Simulation summary

pyrite-type GeN2, Si_N center, substitution level 1/16 / DFT-r2SCAN / energy of substitution 4.3 eV